DFT results

Crystal  Symmetry  System  Functional  Remark  Highest phonon wavenumber at q = 0 (without LO–TO splitting) [1/cm]
NaTe2O6  Fd-3m, cubic  -  MACE-MPA-0 (machine-learned potential)  without LO-TO splitting  516
tetragonal InTe  I4/mcm, tetragonal  -  PET-OMAD-S (machine-learned potential)  without LO-TO splitting  182
SnGe7O8  Cm, monoclinic  -  rVV10  without LO-TO splitting  631
InBNAs  P3m1  -  MACE-MPA-0 (machine-learned potential)  without LO-TO splitting  559
Ge2Si  C2/m, monoclinic  at 2 GPa  Tersoff (force field)  without LO-TO splitting  514
MoWS4  -  atomically thin sheet, on the lattice of WMoSe4  MACE-MPA-0 (machine-learned potential)  without LO-TO splitting  410
β-PdCu  -  -2% biaxial strain in the (001) plane  DFT-PBEsol  without LO-TO splitting  233
AgCu3Co2Sb2  R3m  -  MACE-MPA-0 (machine-learned potential)  without LO-TO splitting  245
CSi2N4  P21/m, monoclinic  -  PET-OMAD-S (machine-learned potential)  without LO-TO splitting  1197
InScN2  P3m1, trigonal  +1.2% biaxial strain in the (0001) plane  DFT-PBE  without LO-TO splitting  539
GeSi5  P3m1, trigonal  at 2 GPa  GFN1-xTB (tight binding)  without LO-TO splitting  460
SnSiO4  P63, hexagonal  -  MACE-MPA-0 (machine-learned potential)  without LO-TO splitting  1062
MnRu3O8  C2/m, monoclinic  -  PET-OMat-S (machine-learned potential)  without LO-TO splitting  659
Zn4TeSe3  P-43m, cubic  -  MACE-MPA-0 (machine-learned potential)  without LO-TO splitting  186
SbAuNiSn  P3m1  -  DFT-PBE  without LO-TO splitting  196
NaCl-type LaAs  -  -2.4% biaxial strain in the (001) plane  PBE+D3(BJ)  without LO-TO splitting  165